First-principles data

Q: What does ωB97M-V//ωB97X-D3(BJ) give for the gas-phase ion-pair formation e⁻ + Mo(CO)(CNMe) → Mo(CNMe)⁻ + CO⁺ + e⁻ (CNMe: methyl isocyanide) (remark: not checked against measurements; a ground state's spin is unsure; spin-contaminated)?
A: The 0 K thermochemical threshold energy is 14.75 eV.

Q: What does B2GP-PLYP-D3(BJ)//ωB97X-D3(BJ) give for the gas-phase dissociative ionization e⁻ + TeH(OMe) → Te(OMe) + H⁺ + 2 e⁻ (remark: not checked against measurements)?
A: The 0 K thermochemical threshold energy is 16.09 eV.

Task: estimate the B2GP-PLYP-D3(BJ)//ωB97X-D3(BJ) result for the gas-phase ion-pair formation e⁻ + Ti(NEtMe)2 → Ti(NEtMe)⁻ + NEtMe⁺ (rearranged) + e⁻ (remark: not checked against measurements).
Answer: 0 K thermochemical threshold energy 8.15 eV

Task: estimate the ωB97M-V//ωB97X-D3(BJ) result for the gas-phase dissociative ionization e⁻ + ZnMe(nPr) → ZnMe⁺ + nPr + 2 e⁻ (remark: not checked against measurements).
Answer: 0 K thermochemical threshold energy 10.17 eV